DFT results

At the r2SCAN+rVV10 level, a gain peak (mostly the Si-H stretch of SiH bonded to Ge and two Si) in the infrared difference spectrum (after less before, reacting groups only, field normal to the surface, 20 cm-1 line width) of the step SiH3CH3(g) → SiH2CH3* + H* (at the two atoms of one dimer (bare Si and bare Ge)) on pristine Si(001)(2×1) (cell area 2.4 nm²) (remark: not checked against measurements; this method's intensities are noisy on Si and Ge, and weak ones by twofold or more; the product may have lower forms) shows an increase in infrared intensity per cell (equivalent single line of the same height) of 9.9 km/mol.
According to r2SCAN+rVV10, a gain peak (mostly the antisymmetric Si-O stretch of O bonded to two Si) in the infrared difference spectrum (after less before, reacting groups only, field normal to the surface, 20 cm-1 line width) of the step O-H* + Si2Cl6 → O-Si(SiCl3)Cl2* + HCl (SiCl3 = trichlorosilyl) on amorphous SiO2 with a surface OH density of 4.1 nm⁻² (cell area 1.5 nm²) (remark: not checked against measurements; one small patch, and a learned potential made the glass; the product may have lower forms) has an increase in infrared intensity per cell (equivalent single line of the same height) of 330 km/mol.